1. reaction Al(N(CH3)2)(CH3O)* → Al(N(CH3)2)* + CH3O* on Al-terminated D023-ZrAl3(110): rev-vdW-DF2 Al-O separation at the saddle point for the dissociating bond 2.05 angstrom, TS imaginary mode frequency with a frozen slab (absolute value) 49 cm^-1, net Bader charge on the adsorbate in the activated complex -0.79 e, zero-point energy correction to the forward activation energy -0.03 eV